Calculated properties

[r2SCAN+rVV10] SiMeCl3 adsorbed on Si(100)-(2×1), with one H on each dimer atom, not dissociated, surface concentration 0.85E14 cm-2: shortest nonbonded distance from adsorbate Cl to surface H = 2.98 Å, largest change in Si-Cl bond length on adsorption = 0.005 Å, largest change in Si-C bond length on adsorption = -0.001 Å, largest change in C-H bond length on adsorption = 0.000 Å